Simulation summary

formula & symmetry & case & theory & remark & result \\
\hline
BAs & F-43m & in tension along [221], other stresses relaxed & r²SCAN & - & stiffness of the softest long-wavelength acoustic wave (at 15% tensile strain) 29.6 GPa \\
TiO2 & I41/amd & anatase structure, in shear on (001) along [010], other stresses relaxed & r²SCAN & past the first instability in r2SCAN & stiffness of the softest long-wavelength acoustic wave (at 21% shear strain) -11.0 GPa; stiffness of the softest long-wavelength acoustic wave (at 24.5% shear strain) -108.3 GPa \\
TaC (tantalum(IV) carbide) & #225 & in tension along [110], other stresses relaxed & r²SCAN & - & stiffness of the softest long-wavelength acoustic wave (at 7.5% tensile strain) 156.3 GPa \\
TiSi2 (titanium disilicide) & #180 & C40 structure, in tension along [2-1-10], other stresses relaxed & r²SCAN & - & stiffness of the softest long-wavelength acoustic wave (at 12.5% tensile strain) 39.7 GPa \\
Cu (copper) & #225 & in uniaxial strain normal to (100), lateral lattice held & r²SCAN & past the first instability in r2SCAN & stiffness of the softest long-wavelength acoustic wave (at 15% tensile strain) -1.5 GPa \\
AlAs (aluminium arsenide) & #216 & in shear on (110) along [1-10], other stresses relaxed & r²SCAN & - & stiffness of the softest long-wavelength acoustic wave (at 45.5% shear strain) 0.1 GPa \\
CdS (cadmium monosulfide) & #216 & in shear on (111) along [11-2], other stresses relaxed & r²SCAN & - & stiffness of the softest long-wavelength acoustic wave (at 42% shear strain) 1.9 GPa \\
ZnO & P63mc & wurtzite structure, in tension along [2-1-13], other stresses relaxed & r²SCAN & - & stiffness of the softest long-wavelength acoustic wave (at 17.5% tensile strain) 13.4 GPa \\
Rh (elemental rhodium) & #225 & in shear on (110) along [1-10], other stresses relaxed & r²SCAN & run without spin, though a magnetic state lies lower at the highest stress; past the first instability in r2SCAN & stiffness of the softest long-wavelength acoustic wave (at 17.5% shear strain) 34.3 GPa; stiffness of the softest long-wavelength acoustic wave (at 21% shear strain) -19.6 GPa \\
Mo5Si3 (pentamolybdenum trisilicide) & #140 & W5Si3-type structure, in tension along [001], other stresses relaxed & r²SCAN & past the first instability in r2SCAN & stiffness of the softest long-wavelength acoustic wave (at 10% tensile strain) 39.0 GPa; stiffness of the softest long-wavelength acoustic wave (at 12.5% tensile strain) 18.5 GPa; stiffness of the softest long-wavelength acoustic wave (at 15% tensile strain) 20.1 GPa; stiffness of the softest long-wavelength acoustic wave (at 17.5% tensile strain) 9.8 GPa; stiffness of the softest long-wavelength acoustic wave (at 27.5% tensile strain) -119.4 GPa \\